First-principles data

With r²SCAN, we obtain for AgCoW2 in Pmm2, No. 25 (under an applied pressure of 2 GPa) a density of states within about 0.2 eV of the Fermi level of 0.768 states/eV per atom and a mean Fermi velocity of 3.399 10⁵ m/s.
Calculations on AuYSrS3 in P21/m, No. 11 with GGA-PBEsol yield a shortest distance from Au to another atom of 2.496 Å.
With r²SCAN, we obtain for barium titanium sulfide in P3m1, No. 156 a hole mass (harmonic mean over directions) of 0.978 m_e.
With GGA-PBEsol, we obtain for SiSn in I-4m2 a calculated band gap of 0.0 eV.